When In2BiTe [P-3m1] is calculated with RPBE (remark: on (0001)), the potential of zero charge (RPBE) is -0.46 V and the C_dl (RPBE) is 8.7 μF/cm². When AgSn₂As₃ [Cc] (face: (0 1 0)) is calculated with RPBE (remark: on (010)), the potential of zero charge (RPBE) is -0.35 V and the C_dl (RPBE) is 12.5 μF/cm².